Simulation summary

| crystal | symmetry | case | theory | result | observed |
|---|---|---|---|---|---|
| monoclinic CrCsFeLiO9V2 | P21/m | - | r2SCAN | density 3.65 g/cm³; energy above competing phases 18 meV/atom; cohesive energy 5.40 eV/atom | - |
| hexagonal HfZr2 | P63/mmc | - | r2SCAN | density 8.65 g/cm³; cohesive energy 5.91 eV/atom; states at Fermi level 0.733 per eV per atom | - |
| orthorhombic Ge4HfMnNiZn2 | Amm2 | - | r2SCAN | density 7.44 g/cm³; energy above competing phases 60 meV/atom; cohesive energy 3.89 eV/atom; states at Fermi level 0.20 per eV per atom | - |
| trigonal BiNbSb2Te6 | P3 | - | r2SCAN+rVV10 | density 6.81 g/cm³; energy above competing phases 46 meV/atom; cohesive energy 3.24 eV/atom; states at Fermi level 0.28 per eV per atom | - |
| rhombohedral H6RuTl3 | R-3m | - | r2SCAN | density 8.36 g/cm³; energy above competing phases 228 meV/atom; cohesive energy 2.43 eV/atom; states at Fermi level 0.19 per eV per atom | - |
| tetragonal CuO (copper monoxide) | P4/mbm | - | r2SCAN+U | density 6.48 g/cm³; energy above competing phases 58 meV/atom | CuO (tenorite, C2/c): density = 6.4 g/cm³ |
| cubic Al3CuO6 | Ia-3 | - | r2SCAN | density 4.43 g/cm³; energy above competing phases 71 meV/atom; cohesive energy 5.74 eV/atom | - |
| hexagonal RbPbCl3 (rubidium lead trichloride) | P63/mmc | - | r2SCAN+rVV10 | density 3.56 g/cm³; energy above competing phases 148 meV/atom; cohesive energy 3.24 eV/atom | - |
| orthorhombic C2NiW2 | Imm2 | - | r2SCAN | density 13.91 g/cm³; energy above competing phases 253 meV/atom; cohesive energy 7.05 eV/atom; states at Fermi level 0.52 per eV per atom | - |
| rhombohedral RhS3V | R3c | - | r2SCAN+rVV10 | density 4.98 g/cm³; energy above competing phases 54 meV/atom; cohesive energy 4.89 eV/atom; states at Fermi level 0.09 per eV per atom | - |
| ZnFe2GeN4 | Pc | - | r2SCAN | density 5.67 g/cm³; energy above competing phases 17 meV/atom; cohesive energy 4.46 eV/atom | - |
| orthorhombic Ba3OSi | Pnma | - | r2SCAN+rVV10 | density 4.99 g/cm³; energy above competing phases -32 meV/atom; cohesive energy 4.32 eV/atom | - |
| trigonal Al2K24P6Sb6Si2Te | P-3 | - | r2SCAN | density 2.33 g/cm³; energy above competing phases 38 meV/atom; cohesive energy 2.43 eV/atom | - |
| monoclinic KFeO2 (potassium monoferrite) | Cc | - | r2SCAN | density 2.66 g/cm³; energy above competing phases 51 meV/atom; cohesive energy 4.55 eV/atom | - |
| tetragonal Co3Nb5 | P4/mmm | - | r2SCAN | density 8.51 g/cm³; energy above competing phases 95 meV/atom; cohesive energy 5.80 eV/atom; states at Fermi level 0.61 per eV per atom | - |
| trigonal Cl6GeInRb | P3 | spin-restricted | r2SCAN | density 2.81 g/cm³; cohesive energy 3.07 eV/atom | - |